Computed values

- TlAsSe2 [R3m], on the lattice of TlAsTe2: LC-ωPBE+SOC lowest zone-center optical phonon frequency (negative if imaginary) -168.8 cm^-1
- Sr₃InO [Pm3̄m, no. 221], (001) plane strained biaxially by +1%: PBEsol electrical resistivity at 300 K 90 uOhm cm
- YZrCu₂Ga₂ [P6̄m2, no. 187]: HSE06 E_f -0.5 eV/atom
- Co₃CuAl₂ [P4mm, no. 99]: r2SCAN (remark: doubtful) E_f -0.2 eV/atom
- NaS [P6̄m2, no. 187]: r2SCAN calculated band gap 1.1 eV
- Zr₃NiN [Cmcm, no. 63]: HSE06 cell volume per atom 16 Å^3/atom
- RbCdTlCl₆ [P312, no. 149]: PET-MAD-S 1.6 (machine-learned potential) G_VRH 6.37 GPa, VRH-averaged elastic modulus E 16.80 GPa, C11 31.41 GPa, C12 16.16 GPa, C13 10.87 GPa, C33 14.62 GPa
- ScAgS₂ [P4̄2₁m, no. 113]: SCAN (remark: doubtful: it includes the strain energy of another functional's geometry) E_f -1.4 eV/atom
- Sb2Se2Te [R-3m], -3% uniaxial strain along [0001], other dimensions held: r2SCAN+D3(BJ) energy difference ΔE with respect to the unstrained lattice 3.689 meV per atom, tension-positive uniaxial stress -1.422 GPa
- In3PAs2 [Imm2]: PET-MAD-S 1.6 (machine-learned potential) E_f -0.4 eV/atom
- Nb₃Rh [Fm3̄m, no. 225]: LDA density of states N(E) averaged over approximately E_F ± 0.2 eV 0.646 states/eV per atom, avg. Fermi velocity v_F 3.821 10⁵ m/s
- Hf2TiC3 [I4/mmm], on the lattice of Hf2ZrC3: PBEsol density of states N(E) averaged over approximately E_F ± 0.2 eV 0.147 states/eV per atom, directionally averaged bare plasma frequency 3.156 eV, Drude ħω_p (ab-plane component) 3.124 eV, c-axis Drude plasma frequency 3.219 eV, ρ_0λ averaged over transport directions 29.09 10⁻¹⁶ Ω m², in-plane ρλ product 29.66 10⁻¹⁶ Ω m²
- CdTlAs3O6 [R3]: HSE03 calculated band gap 3.3 eV
- Ti₃W₃Ge₂Si [P6̄2m, no. 189]: r2SCAN density ρ 10.41 g/cm³, ⟨d_NN⟩ 2.562 Å, lattice constant a 6.993 Å, unit cell dimension c 3.272 Å, average distance between W and its 4 nearest neighbours 2.535 Å
- BaBi2O4 [C2/m], -1.2% biaxial strain in the (100) plane: r2SCAN+D3(BJ) lattice constant a 19.80 Å, lattice parameter b 4.376 Å, unit cell dimension c 6.078 Å, density ρ 7.816 g/cm³, ⟨d_NN⟩ 2.150 Å, shortest bond length from Ba to its first coordination sphere 2.637 Å
- ScMnAsO [P4/nmm, no. 129], (001) plane strained biaxially by +1%: optB88-vdW cell volume per atom 14 Å^3/atom